- MoVKO6 (R3m): hybrid DFT (HSE06) calculated band gap Eg 3.20 eV
- AlSn2Ge2TaO12 (Cmm2): hybrid DFT (HSE06) calculated band gap Eg 3.69 eV
- In2MgP12N22 (C2/m): hybrid DFT (HSE06) calculated band gap Eg 4.33 eV
- BeRbP (Pnma): hybrid DFT (HSE06) calculated band gap Eg 2.78 eV